At the GGA-PBEsol level, NaAlGeSe4 (space group I-4, no. 82) (in the unit cell of AgAlGeSe4) shows a C33 of 49.87 GPa, a C44 of 14.68 GPa, a Hill-averaged Poisson ratio of 0.384, a polycrystalline P-wave velocity of 3.391 km s⁻¹, a polycrystalline shear wave velocity of 1.474 km s⁻¹ and a θ_D^el of 171.0 K.
According to r²SCAN+D3(BJ), CsMg3CdP3 (space group Pmm2) (on the lattice of CsMg3CdAs3) (remark: doubtful) has an orientationally averaged effective hole mass (harmonic average) of 1.215 m₀.
According to r2SCAN meta-GGA, NiCu5 (space group P-3m1) has a D(E) averaged from about 0.2 eV below to about 0.2 eV above E_F of 0.400 states/eV per atom, a spin polarization near the Fermi level of -17.80 % and a largest local magnetic moment (spin contribution) of 0.378 Bohr magnetons.
At the r2SCAN meta-GGA level, CoRuAgCu (space group Pmm2) shows a D(E) averaged from about 0.2 eV below to about 0.2 eV above E_F of 0.659 states/eV per atom, a Fermi velocity averaged over the Fermi surface of 4.274 10⁵ m/s, a spin polarization near the Fermi level of -18.88 %, a Hill shear modulus of 55.78 GPa, a Young's modulus (Voigt–Reuss–Hill average) of 150.5 GPa and a largest local magnetic moment (spin contribution) of 2.023 Bohr magnetons.
According to DFT-LDA, CoNi3Al2 (space group Pmmm, no. 47) (up-up-down spin configuration) has a net spin moment of 0.09 Bohr magnetons per atom.
At the r2SCAN meta-GGA level, rhombohedral BiFeO3 (space group R3c) shows a unit-cell edge length a of 5.574 Å, a lattice parameter c of 13.84 Å, a D_calc of 8.370 g cm⁻³, a mean nearest-neighbour (NN) spacing of 2.015 Å, a min. Fe–1NN distance of 1.947 Å and a maximum distance from Fe to its first-shell neighbors of 2.121 Å. Experiment gives it a = 5.571, c = 13.872 Å (R3c, ceramic, 298 K, XRD Rietveld refinement) and a density of 8.33 g/cm³ (rhombohedral R3c, powder, X-ray density, XRD Rietveld).
According to HSE06 hybrid DFT, lead metaantimonate (space group P-31m, no. 162) has a conduction-band effective mass of 0.39 m₀.
According to r2SCAN meta-GGA, CuNiO2 (space group R-3m, no. 166) has a D_calc of 6.194 g cm⁻³, a mean nearest-neighbour (NN) spacing of 1.849 Å, a unit-cell edge length a of 2.913 Å, a lattice parameter c of 16.88 Å and an avg. NN distance at the Ni site (6 neighbors) of 1.957 Å.
At the PET-OMAD-S (machine-learned potential) level, Pd2Ge3 (space group P63/mmc, no. 194) shows a lowest optical phonon frequency at Γ (imaginary shown as negative) of 42.00 cm⁻¹.
According to GGA-PBEsol, AuAsSe4 (space group C2/c, no. 15) has an orientationally averaged effective hole mass (harmonic average) of 0.571 m₀.
According to vdW-DF2, Ti2Sn3S6Se4 (space group P3m1, no. 156) has an atomic volume of 25.6 Å3/atom.
At the GGA-PBEsol level, BaZnPb2 (space group I4/mmm, no. 139) (uniaxially strained by +1% along [110]) shows a D(E) averaged from about 0.2 eV below to about 0.2 eV above E_F of 0.476 states/eV per atom, an E(ε) − E(0) of 0.358 meV atom⁻¹ and a σ_uniaxial (tensile > 0) of 0.442 GPa.